- CrPd5Te (space group P4/mmm), I substituting for Te, 1 in 4: r2SCAN+rVV10 (remark: not the ground state) density of states within about 0.4 eV of the Fermi level 0.825 states/eV per atom, spin polarisation near the Fermi level 58.17 %, net spin moment of the cell 16 μB, largest spin moment on one atom 3.654 μB